- aqueous [WOF(OH)4]²⁻ ion, octahedral, doublet: B3LYP-D4/C-PCM with 12 explicit outer waters average W–F bond length 2.165 Å, average W=O bond length 1.745 Å, mean tungsten–oxygen distance for coordinated OH⁻ 2.032 Å, total number of HBs donated to the outer solvating waters 3, number of hydrogen bonds accepted from outer-sphere water molecules 9
- the reaction CH3NH* → CH3* + NH* on Al/Cu-terminated θ-CuAl2(101): optB88-vdW//rev-vdW-DF2 (remark: the same calculation in rev-vdW-DF2 missed its lab check) activation energy (Ea) relative to the adsorbed reactant state 1.98 eV
- bare GaN(10-10), ordered monolayer of the thiol C11H22S (R-SH → RS* + H*, R = undec-10-enyl, H* on a surface anion): BEEF-vdW on rev-vdW-DF2 geometries (remark: not checked against measurements; a small difference, which magnifies errors) reaction energy per additional molecule as coverage goes from 2.43 to 3.04 nm⁻² (negative if favourable) -3.1 eV, reaction energy per additional molecule as coverage goes from 3.04 to 4.06 nm⁻² (negative if favourable) -3.0 eV
- interstitial O2 molecule in a-GaZnO with Ga:Zn = 1:1, at a site beside a void where it rests at charge 0 as a triplet O2 molecule, with O bonded to Zn at 2.33 Å, and O bonded to no metal: DFT-HSE06 (remark: a learned potential made the glass; not checked against measurements, and a related check on crystals missed; one site in one model; includes a lasting rearrangement of the glass) defect correlation energy U_eff 0.58 eV
- hydroxylated h-La2O3(0001) with 10.0 OH nm⁻², C atom (in C9H24N3Zr; bonded to 2 H, N and C; one of 3 alike) of the adsorbed product of the step O-H* + Zr(NEtMe)4 → O-Zr(NEtMe)3* + HNEtMe, coverage 0.83 per nm²: PBEsol ΔSCF on r²SCAN+rVV10 geometries (remark: its lab check passed, but had no case like this; one of several forms of this termination; the surface is metastable, as it has a lower form; the product may have lower forms; a little less sure, as it converged slowly) C 1s binding energy (referenced to the vacuum level of the adsorbate-free surface, calibrated to one measured line) 289.40 eV
- cubic nickel [Fm-3m], free-standing (111) slab, 2.2 nm thick,, 11 atomic layers: DFT-PBEsol (remark: this method missed its lab check on elements' work functions) work function Φ 5.22 eV
- a-InGaO (In:Ga = 2:1), O atom (bonded to 3 Ga; 3.00 Å from the defect) at an O vacancy (charge +2; the missing O was bonded to 3 In and 1 Ga; nearest metals Ga at 1.8 Å, In at 2.1 Å, In at 2.1 Å, In at 2.6 Å and Ga at 3.8 Å): DFT-r2SCAN (remark: not checked against measurements; a learned potential made the glass; includes a lasting rearrangement of the glass; without the cell's charged background, about 0.2 eV higher per unit of positive charge; with the core hole its sign may differ) initial-state chemical shift of the O 1s binding energy from its mean in the defect-free film 0.34 eV, ΔEB(O 1s, initial state) with respect to the same site in the defect-free cell -0.12 eV
- bare zinc-blende ZnS(110), surface Zn atom (bonded to 3 S, and to O of the adsorbate; 0.3 Å below the adsorbate-free surface's top heavy atom) beside intact adsorbed acetic acid, coverage 0.82 per nm²: PBEsol ΔSCF on r²SCAN+rVV10 geometries (remark: its lab check passed, but had no case like this) binding energy offset of the zinc 2p3/2 photoemission peak from the substrate's own peak -0.18 eV
- gaseous GeMe3(NiPr2), name: (diisopropylamino)trimethylgermane: G0W0@ωB97X-D3(BJ)//ωB97X-D3(BJ) ionisation energy of occupied level 1, counted from the highest, degenerate levels grouped 7.7 eV, ionisation energy of occupied level 2, counted from the highest, degenerate levels grouped 10.5 eV, ionisation energy of occupied level 3, counted from the highest, degenerate levels grouped 11.6 eV, ionisation energy of occupied level 4, counted from the highest, degenerate levels grouped 11.9 eV, ionisation energy of occupied level 5, counted from the highest, degenerate levels grouped 12.4 eV, ionisation energy of occupied level 6, counted from the highest, degenerate levels grouped 12.7 eV
- Cu at the coherent interface of Ir(111) with Ru(0001), one solute atom per 0.77 nm², matched at 1:1 surface cells, rotated by 0°, Ru strained by 0.5% and 0.5%: DFT-r2SCAN (remark: this method missed its lab check; an idealized interface, with no sites tried inside the Ru; the conductor would break within itself first) free-surface minus interface segregation energy per solute atom (Rice-Wang, negative = embrittling), with the solute on the Ir fracture surface -0.30 eV, segregation-induced change in ideal work of fracture per unit area, solute ending up on the Ir fracture surface -0.06 J/m^2
- hexagonal Ti2AlC [P63/mmc], magnesium substituting for aluminum: PBEsol on r²SCAN geometries (remark: not checked against measurements) solution energy of Mg relative to bulk Mg and bulk Al 1.23 eV
- ordered Hf0.5Zr0.5O2 [Pc], strontium substituting for hafnium, net spin 1 μB at charge -1 and 0 μB at charge -2: DD-r²SCAN (remark: one charge is never the lowest (negative U); from an extrapolated curve; such values missed their lab check) relaxation energy in charge state -1, from the equilibrium geometry of charge state -2 1.34 eV, Huang–Rhys S of the final charge state -1 after a vertical transition at the geometry of charge state -2 37